DFT-PBEsol predicts that the band of the bend of CH bonded to two C and Ru (the 5th highest in wavenumber of 6 such; 2 modes per cell) at the reacting site after the step RuCp2 → Ru(C5H5)* + C5H5* on Ir(111), with a quarter layer of O in fcc hollows (2×2) (1.0 nm² supercell) (remark: such values missed their lab check in r2SCAN+rVV10; the product may have lower forms) has a harmonic freq. (intensity-weighted avg.) of 875 cm^-1.
DFT-PBEsol predicts that the band of the Hf-O stretch of O bonded to C and Hf (one mode per cell) at the reacting site after the step Si-H* + Hf(MeCp)2Me(OMe) → Si-Hf(MeCp)2(OMe)* + CH4 on Si(100)-(2×1), with one H on each dimer atom (1.2 nm² cell) (remark: the product may have lower forms) has a wave number (harmonic) of 477 cm^-1.
r2SCAN+rVV10 predicts that the band of the antisymmetric C-H stretch of CH3 bonded to C (one mode per cell) at the reacting site before the step Et* + H* → C2H6 (earlier: C2H6 dissociates at a bond to H) on clean Mo(110) (1.1 nm² supercell) (remark: such values missed their lab check in r2SCAN+rVV10) has a wave number (harmonic) of 3114 cm^-1, an anharmonicity-corrected wavenumber (Morse model) of 2983 cm^-1 and a harmonic wavenumber with deuterium substituted for hydrogen of 2312 cm^-1.
DFT-r2SCAN predicts that N on As's site next to O on As's site in zinc-blende GaAs [F-43m] (charge +1, Cs symmetry, local vibrational mode: the 4th highest of 6, shared by the defect's N and O) has a wave number within the harmonic approximation of 402 cm^-1, a harmonic LVM frequency (defect nitrogen as ¹⁵N instead of ¹⁴N) of 391 cm^-1 and a harmonic vibrational frequency with ¹⁸O substituted for ¹⁶O at the defect O atom of 385 cm^-1.
DFT-r2SCAN gives a complex of a N substitutional and an Al substitutional in diamond-cubic Ge (at the measured lattice, charge -2, Cs symmetry, local vibrational mode: the 2nd highest of 5) (remark: the cell may be too small) a wave number within the harmonic approximation of 594 cm^-1, a vibrational wavenumber in the harmonic approximation using a cell with 64 sites and a single k point of 572 cm^-1 and a harmonic LVM frequency (defect nitrogen as ¹⁵N instead of ¹⁴N) of 576 cm^-1.
DFT-r2SCAN predicts that B on Al's site next to C on N's site in wurtzite AlN [P63mc] (charge +2, Cs symmetry, local vibrational mode: the highest of 2, shared by the defect's B and C) has a wave number within the harmonic approximation of 1181 cm^-1, a harmonic local-mode frequency with boron-10 substituted for the defect's boron-11 atom of 1216 cm^-1 and a harmonic frequency with ¹³C substituted for ¹²C at the defect C atom of 1165 cm^-1.
r2SCAN+rVV10 predicts that the band of the O-H stretch of weakly hydrogen-bonded OH bonded to Si (2 modes per cell) at the reacting site after the step O-MoCl4* + SiH4 → O-MoHCl3* + SiH3Cl (earlier: MoCl5 binds at O-H and loses Cl as HCl) on α-cristobalite SiO$_{2}$(101) surface with 4.9 single silanol groups per nm² (1.6 nm² supercell) (remark: such values missed their lab check in r2SCAN+rVV10; noisy force constants; the product may have lower forms) has a harmonic freq. (intensity-weighted avg.) of 3740 cm^-1 and a harmonic wavenumber with deuterium substituted for hydrogen of 2725 cm^-1.
rev-vdW-DF2 predicts that the band of the Ga-O stretch of OH bonded to Ga (one mode per cell) at the reacting site before the step O-H* + O-SiH3* → (O)2SiH2* + H2 (earlier: SiH3(NiPr2) binds at O-H and loses NiPr2 as HNiPr2) on amorphous InGaZnO$_{4}$ slab bearing 6.9 OH per square nanometer of surface (1.2 nm² supercell) (remark: such values missed their lab check in r2SCAN+rVV10; one small patch, and a learned potential made the glass) has a wave number (harmonic) of 587 cm^-1.